crystal & space group & case & method & remark & enthalpy of dissolution per solute atom at saturation [eV] & volume difference relative to the pure host [Å³ per solute atom] \\
\hline
scandium germanide (ScGe) & Cmcm & dilute boron-for-germanium substitution (B$_\text{Ge}$) & DFT-r2SCAN & - & 1.44 & -11.5 \\
D03 Cu$_3$Al & - & isolated Ru solute atom & DFT-r2SCAN & it replaces Cu & 1.04 & 2.8 \\
scandium cobalt carbide (ScCo$_3$C) & Pm-3m & isolated Si solute atom & DFT-r2SCAN & it replaces Sc & 1.84 & -8.2 \\
Cu$_2$MnAl Heusler alloy & Fm-3m & isolated Y solute atom & DFT-r2SCAN & it replaces Mn & 2.22 & 16.0 \\